Computed values

PET-OMat-S (machine-learned potential) predicts that an In atom occupying a Mg lattice site (site 1 of 2) in magnesium zinc oxide (MgZn2O3) (P3m1) (1 of 6 replaced) has an energy of substitution of 3.46 eV.
MACE-MPA-0 (machine-learned potential) predicts that a Si atom occupying a N lattice site in scandium nitride (ScN) (I4/mmm) (doped at 1 in 16, biaxially strained by -3% in the (001) plane) has an energy of substitution of 7.25 eV.